Simulation summary

cubic ordered Cd₀.₅Zn₀.₅Sc₂O₄ (No. 216), applied [110]–[001] shear of +3%
functional: r2SCAN
mean distance to the nearest neighbour: 2.083 Å
shortest distance from O to its first shell of neighbours: 2.039 Å
longest distance from O to its first shell of neighbours: 2.168 Å

monoclinic Ca₂Ti₂MnO₈ (No. 12), +2% biaxial strain parallel to (001), zero out-of-plane strain
functional: r2SCANh
largest spin moment on one atom: 2.594 μB

tetragonal ordered Na₀.₈Li₀.₂Br (No. 139), [001] axis strained uniaxially by +0.5%
functional: PBE
volume: 26.4 Å³ per atom

ThCr2Si2-type BaCo₂As₂ (No. 139)
functional: PBE
volume: 19.9 Å³ per atom

ZnSe, ε_biax = +3% in the (001) plane
functional: PBEsol
energy relative to the unstrained cell: 8.438 meV/atom
mean in-plane stress, positive in tension: 2.119 GPa

monoclinic NaLi₂F₃ (No. 10), ε_biax = -1% in the (010) plane
functional: LDA
theoretical band gap: 7.43 eV

SnGe4Te5 (I4/mmm), at 2 GPa
functional: PBE
change in volume: -3.883 %

tetragonal IrNiGeSi (No. 99)
functional: WC
density of states within about 0.2 eV of the Fermi level: 0.391 states/eV per atom
mean Fermi velocity: 4.806 10⁵ m/s